DFT results

AgP3Se6 (C2, No. 5) by r2SCAN+rVV10 -> enthalpy of formation -0.08 eV atom⁻¹
Bi3Se4 (R-3m) by r2SCAN+D4 -> ħω_p (largest principal component) 3.51 eV, product of bulk resistivity and electron mean free path 31.4 10⁻¹⁶ Ω m², product of bulk resistivity and mean free path along the most favourable axis 24.9 10⁻¹⁶ Ω m², product of bulk resistivity and mean free path along the least favourable axis 65.5 10⁻¹⁶ Ω m²
Pd4Ag3Hg (Pmmm, No. 47) by r2SCAN meta-GGA -> ρ 12.02 g/cm3, signed distance to the hull of all other phases (positive above) 15 meV/atom, atomisation energy per atom 3.30 eV atom⁻¹, DOS at the Fermi level 0.30 per eV per atom
MgZn4InAlO8 (Pm, No. 6), temperature: 300, carriers: electrons, doping: 19 by r2SCAN's bands with HSE06's correction to the gap (without spin-orbit coupling) -> calculated band gap of the band structure used 2.95 eV
TiIn2 (P6/mmm) by G0W0@r2SCAN -> hot-electron lifetime at 2 eV (G0W0) 2.7 fs, inelastic mean free path (IMFP) of 2 eV electrons from G₀W₀ 0.9 nm, inelastic mean free path (IMFP) of 5 eV electrons from G₀W₀ 1.2 nm, G0W0 hole lifetime at 2 eV 3.9 fs, G0W0 hole inelastic mean free path at 2 eV 2.5 nm
BaCuBSe3 (P21) by HSE06 hybrid DFT -> volume per atom 26.3 Å³ per atom
Li2CuSi (F-43m, No. 216) by r2SCAN meta-GGA -> volume per atom 12.2 Å³ per atom
GaO (Imm2), temperature: 300 by r2SCAN meta-GGA -> r2SCAN BTE lattice thermal conductivity along c at 300 K 31.74 W/m-K
TiNbRu2 (P4/mmm, No. 123) by r2SCAN meta-GGA -> ρ 9.46 g/cm3, atomisation energy per atom 6.47 eV atom⁻¹, DOS at the Fermi level 0.711 per eV per atom
Na2TaN2 (R-3m, No. 166) by r2SCAN+rVV10 -> enthalpy of formation -0.86 eV atom⁻¹
Ni3GeO6 (R3), gap: HSE06, wavelength: 589, thickness: 500 by r2SCAN+U with independent particles and HSE06's gap, where absorption reaches 1 per μm (remark: by direct transitions alone, 0.07 eV above the indirect gap) -> threshold energy hν for an absorption coefficient of 1 per micron 2.21 eV
Ga2Si2O7 (C2/c, No. 15) by HSE06 hybrid DFT -> volume per atom 11.1 Å³ per atom
ZrMo6S8 (P1, No. 1) by r2SCAN meta-GGA -> bulk modulus 96 GPa
Cu2ZnS6 (Pnnm, No. 58) by r2SCAN+rVV10 -> calculated bandgap energy 0.00 eV
PbIn2S4(100) slab (Pnma, No. 62) by r2SCAN meta-GGA -> E_vac − E_VBM 6.39 eV
Ag2GaAlTe4 (I-42m, No. 121) by r2SCAN meta-GGA -> ρ 5.56 g/cm3, signed distance to the hull of all other phases (positive above) 32 meV/atom, atomisation energy per atom 3.01 eV atom⁻¹
SrHfV2MoO11 (Cc, No. 9) by r2SCAN meta-GGA -> modulus of elasticity in shear 32 GPa, Young's modulus (Y) 79 GPa
Ir4Ge5Te3 (P1), (001) surface by r2SCAN+rVV10 -> E_surf 1.17 J/m^2
Be2CrTe3 (P42/mmc) by HSE06 hybrid DFT -> calculated bandgap energy 2.13 eV
FeIrSb5Te (C2/m, No. 12) by r2SCAN meta-GGA -> magnetization M 0.00 μB/atom
FeGa3N4 (Pmm2, No. 25), carriers: holes by HSE06 hybrid DFT (remark: without spin-orbit coupling) -> HSE06 hole effective mass along the lightest direction 1.77 m0, HSE06 hole effective mass along the heaviest direction 3.17 m0, assured HSE06 hole DOS effective mass 3.06 m0, valence-band Nv*K* at the HSE06 level 6.5, assured hole Fermi surface complexity factor (HSE06) 1.6, minimum vertical separation between the two highest valence bands near the VBM (HSE06) 0.00 eV
Ba2RuC18H18Cl6 (P-3, No. 147) by r2SCAN+rVV10 -> magnetization M 0.00 μB/atom
CoNi2Ga7 (I4/mmm, No. 139), spin-orbit: if heavy by isotropic Eliashberg theory in r2SCAN -> isotropic Migdal–Eliashberg critical temperature 2.4 K
ZrSnO4 (I4_1md, No. 109) by r2SCAN meta-GGA -> magnetization M 0.00 μB/atom